Formula & Symmetry & Case & Method & Remark & Result \\
\hline
C14H18Ag2Cl4N2 & C2/m & +1.5% biaxial strain in the (001) plane & rVV10 & doubtful & mh* (harmonic average over directions) 2.813 m₀ \\
CoAu4Ni2Cu & P4mm & - & HSE & doubtful: the cell isn't fully relaxed & electronic DOS in a window of about ±0.2 eV centered on the Fermi energy 0.437 states/eV per atom; near-EF spin polarization -46.73 %; highest spin moment of any atom 2.471 Bohr magnetons \\